Calculated properties

Task: estimate the LAK on r²SCAN geometries result for an H on metal at an O vacancy holding two H (charge 0) in amorphous In-Ga-Zn oxide (In:Ga:Zn = 1:3:2) (remark: such values missed their lab check, which had only other elements; a learned potential made the glass; some sites aren't minima in HSE06; some sites include a lasting rearrangement of the glass).
Answer: absolute ²H quadrupole coupling constant C_Q, averaged over 12 sites 0.077 MHz, min abs(C_Q) for ²H over 12 sites 0.041 MHz, max. absolute ²H QCC (C_Q, 12 sites) 0.101 MHz and 1σ spread in the magnitude of C_Q(²H) across 12 sites 0.017 MHz

Q: What does DFT-r2SCAN give for a Ga atom (bonded to 4 O; 3.00 Å from the defect) at an O vacancy (charge 0; the missing O was bonded to 1 In and 2 Zn; nearest metals Zn at 1.9 Å, In at 1.9 Å, Zn at 2.3 Å, Ga at 2.8 Å and Ga at 3.0 Å) in amorphous InGaZnO4 (remark: not checked against measurements; a learned potential made the glass; with the core hole its sign may differ)?
A: The initial-state ΔBE(Ga 1s) vs. the Ga mean in the defect-free film is 0.12 eV and the Ga 1s BE shift (initial state only, same atom, defective minus pristine) is -0.02 eV.

Task: estimate the HSE06-D3(BJ)//r²SCAN+rVV10 result for the reaction Zn(C2H5)2(g) → ZnC2H5* + C2H5* (dissociative adsorption; ZnC2H5 goes to the N atom and C2H5 to the Ga atom) at two bonded surface atoms (bare Ga and bare N) on GaN(10$\bar{1}$0) surface without adsorbates (1.32 nm² cell) (remark: not checked against measurements).
Answer: reaction energy with the separated reactants as the zero of energy, to the product -2.88 eV

Q: What does r²SCAN+rVV10 give for the reaction O-H* + MoCl5 → O-MoCl4* + HCl on amorphous Si$_{2}$N$_{2}$O surface terminated with 1.7 NH$_{2}$, 3.4 OH and 3.4 NH groups per nm² (1.18 nm² cell) (remark: this method missed its lab check on barriers; includes a surface proton's move; its edge-sharing tetrahedra may be unusually reactive; one patch of a glass that a learned potential made; the products lie above the transition state; the saddle may be that of another motion; the slab has a lower form)?
A: The activation barrier from the adsorbed state is 0.60 eV.

Q: What does RPBE on PBEsol geometries give for He interstitial at the 1/2⟨110⟩ edge dislocation in Cu [#225] (Burgers vector 1/2⟨110⟩, line along ⟨112⟩, glide plane (111), one defect per 8.7 Å of line) (remark: the same calculation in r2SCAN missed its lab check)?
A: The defect–dislocation binding energy, positive for attraction is 0.91 eV.

Task: estimate the harmonic transition-state theory on optB88-vdW//rev-vdW-DF2 result for the reaction C2* → 2 C* on Ru/Si-terminated CsCl-type RuSi(110) (remark: the same calculation in rev-vdW-DF2 missed its lab check on barriers; the surface itself rearranges; only an estimate, as no saddle converged).
Answer: lg(k$_{fwd}$/s⁻¹) at 200 °C -1.0, lg(k$_{fwd}$/s⁻¹) at 300 °C 1.4, lg(k$_{fwd}$/s⁻¹) at 400 °C 3.1 and log10 of the reverse rate coefficient in s⁻¹ per surface site at 300 °C, for unit coverages of the reacting species 2.9

Q: What does optB88-vdW//rev-vdW-DF2 give for cyclo-CH$_{2}$CH$_{2}$CHCHCH adsorbed on Ir(111) (remark: the same calculation in rev-vdW-DF2 missed its lab check)?
A: The E$_{form}$ using CH$_{4}$ gas and H$_{2}$ gas as references is 3.58 eV.

Q: What does DFT-r2SCAN give for a Ga atom (bonded to 5 O; to 4 O without the defect; 3.27 Å from the defect) at an O vacancy (charge +2; the missing O was bonded to 2 In, 1 Ga and 1 Zn; nearest metals In at 2.1 Å, In at 2.3 Å, Ga at 2.4 Å, Zn at 2.9 Å and Ga at 3.3 Å) in amorphous In-Ga-Zn oxide (In:Ga:Zn = 3:1:2) (remark: not checked against measurements; a learned potential made the glass; includes a lasting rearrangement of the glass; without the cell's charged background, about 0.2 eV higher per unit of positive charge; with the core hole its sign may differ)?
A: The initial-state ΔBE(Ga 1s) vs. the Ga mean in the defect-free film is 0.43 eV and the Ga 1s BE shift (initial state only, same atom, defective minus pristine) is 0.07 eV.

Q: What does r²SCAN+rVV10 give for the reaction Mo(C6H6)2 → C12H11Mo* + H* (by C-H scission) on bare W(110) slab (1.13 nm² cell) (remark: not checked against measurements; a structure isn't fully relaxed)?
A: The reaction energy to the adsorbed products relative to the separated reactants (annealed surface) is -5.15 eV.

Task: estimate the r²SCAN+rVV10 result for one HF molecule in fluorine-doped silicate glass (SiOF) with 7 at% F (Si$_{36}$F$_{8}$O$_{68}$ supercell) (at one cell's lowest site, centred 2.65 Å from the nearest atom of the undisturbed glass, closest contact H to O 1.71 Å, at rest) (remark: the glass is a bond-switching model).
Answer: highest harmonic frequency of the guest (host atoms fixed) 3610 1/cm, 2nd highest harmonic frequency from the guest-only partial Hessian 740 1/cm, 3rd highest harmonic vibrational wavenumber of the guest in the rigid glass 600 1/cm, 4th highest harmonic frequency of the guest (host atoms fixed) 170 1/cm, 5th highest harmonic frequency of the guest (host atoms fixed) 90 1/cm and 6th highest harmonic frequency of the guest (host atoms fixed) 80 1/cm

Q: What does r²SCAN+rVV10 give for a free-standing (101) slab of tetragonal (P42/nmc) HfO$_{2}$ with 5 cation layers (indexed on a 3.6 × 3.6 × 5.2 Å cell, with 1 × (O added as a peroxide) on each face per 45 Å² cell) (remark: not checked against measurements)?
A: The effective coordination number in cation layer 1 from the surface, averaged over both faces is 6.2, the effective coordination number in cation layer 2 from the surface, averaged over both faces is 7.1 and the effective coordination number in cation layer 3 from the surface, averaged over both faces is 7.0.

Q: What does DFT-HSE06 give for interstitial P in rutile GeO2 [P42/mnm] (with the pure elements as reservoirs) (remark: a lower state may be missing; not checked against measurements)?
A: The defect formation energy ΔH$_{D}$,q (q = +3, E$_{F}$ = E$_{V}$) is -3.71 eV.

Q: What does DFT-PBEsol give for (Ca, Hf)-codoped w-AlN with Ca on 4.17% and Hf on 4.17% of cation sites (stress-free, one quasi-random Al44Ca2Hf2N48 cell)?
A: The v$_{L}$ along c at constant D is 9.56 km s⁻¹.

Q: What does transition-state theory on optB88-vdW//r²SCAN+rVV10 give for the reaction [C4H9O3P]H* + MoCl5 → [C4H9O3P]MoCl4* + HCl at a full inhibitor layer of butylphosphonic acid (bound by BuPO3H2 → PC4H10O3* + ½ H2; 5.9 per nm²), less one molecule per cell, on bare Mo(110) slab (1.54 nm² cell, gas at 10 Pa) (remark: not checked against measurements; each molecule is taken to wait as the bound ion; from a constrained structure, not a true saddle; the adsorbed precursor is ionized, so this holds only at about one per cell; the reference layer relaxed to a lower form; with estimated vibrations)?
A: The base-10 logarithm of the unimolecular rate constant from the adsorbed state in s⁻¹ at 400 °C is -8.9.

Q: What does B2GP-PLYP-D3(BJ)//ωB97X-D3(BJ) give for the gas-phase electron-impact dissociative ionization e + WF$_{2}$Cl$_{2}$ → WFCl$_{2}$⁺ + F + 2e (remark: not checked against measurements; a ground state's spin is unsure)?
A: The thermochemical threshold at 0 K is 13.24 eV.

Task: estimate the B2GP-PLYP-D3(BJ)//ωB97X-D3(BJ) result for the gas-phase dissociative ionization e⁻ + GaBr3(thf) → GaBr2(thf)⁺ + Br + 2 e⁻ (thf: tetrahydrofuran) (remark: not checked against measurements).
Answer: thermochemical threshold at 0 K 10.00 eV

Task: estimate the rev-vdW-DF2 result for the band of the Zn-O stretch of O bonded to Mo and Zn (mixed with the skeletal bend at Mo bonded to Cl and four O; one mode per cell) at the reacting site after the step O-H* + MoO2Cl2 → O-MoO2Cl* + HCl on hydroxylated (0001)-oriented wurtzite ZnO surface with 5.6 × 10¹⁴ bridging OH/cm² (1.1 nm² cell) (remark: the slab has an unscreened polarization field; the product may have lower forms).
Answer: mean bond distance of the stretching bonds 1.992 Å

Task: estimate the rev-vdW-DF2 result for EtOH adsorbed on bare β-Mo2N(001) (coverage 0.69 per nm², intact) (remark: the surface is metastable, as it has a lower form).
Answer: shortest O_ads–Mo_surf bond distance 2.27 Å

Q: What does r²SCAN+rVV10 on rescaled rev-vdW-DF2 geometries give for substitutional Cl at the Ru site 4.3 Å below the Al-terminated RuAl(100) surface (remark: the same calculation in rev-vdW-DF2 missed its lab check on pure metals)?
A: The energy to replace one ruthenium atom with chlorine, referred to gaseous HCl less half a molecule of H$_{2}$ and to solid ruthenium is 3.62 eV.

Task: estimate the HSE06 on r²SCAN geometries result for an O atom (bonded to 4 In; 3.27 Å from the defect) at an O vacancy (charge 0; the missing O was bonded to 3 In; nearest metals In at 1.7 Å, In at 2.0 Å, In at 2.1 Å, In at 3.7 Å and In at 3.7 Å) in a-In-Ga-O (cation ratio In:Ga = 3:1) (remark: such values missed their lab check; a learned potential made the glass; the structure isn't a minimum in HSE06; it may ionize in a larger cell).
Answer: ¹⁷O quadrupole coupling constant (C_Q) 0.64 MHz

Q: What does B3LYP-D4/C-PCM give for the second intermediate in the aqueous cleavage of the Si-N bond of Si(NH2)3-NHSi(NH2)3 (a cluster model of silicon nitride) by HF2⁻ (3 further explicit waters, etchant at 1 mol/L, associative path; at this point: adduct)?
A: The Si-N bond distance (bond to the leaving group) is 1.850 Å, the silicon–fluorine distance in the new bond is 1.708 Å and the angle between the newly formed bond and the leaving-group bond is 91 deg.

Task: estimate the DFT-HSE06 result for interstitial F in amorphous In-Ga oxide (In:Ga = 1:5) (at a site where it rests at charge -1 as a fluoride ion, with F bonded to Ga at 1.95 Å, In at 2.30 Å, Fermi level at the conduction band minimum, against ½F2) (remark: a learned potential made the glass; not checked against measurements; one site in one model).
Answer: E$_{form}$, charge state -1 -3.39 eV

Q: What does HSE06-D3//r²SCAN+rVV10 give for Sb(NMe2)3 adsorbed on α-cristobalite SiO2(101) with 4.9 single silanols per nm² (coverage 0.61 per nm², reacted: SbC6H19N3 (with H from the surface, on O)) (remark: the same calculation in r2SCAN+rVV10 missed its lab check; other products may be lower)?
A: The energy change on reactive adsorption of the gas-phase molecule (negative if exothermic) is -1.26 eV.

Task: estimate the scalar-relativistic r²SCAN result for an isolated neutral Te–Pb atom pair (lowest electronic state found, relative to the separate atoms) (remark: not checked against measurements; lacks spin-orbit coupling, which matters here).
Answer: potential energy of interaction with the atoms 1.2 Å apart 154.5 eV, potential energy of interaction with the atoms 1.3 Å apart 100.9 eV, potential energy of interaction with the atoms 1.4 Å apart 66.25 eV, potential energy of interaction with the atoms 1.5 Å apart 43.45 eV, potential energy of interaction with the atoms 1.6 Å apart 28.13 eV and potential energy of interaction with the atoms 1.8 Å apart 10.45 eV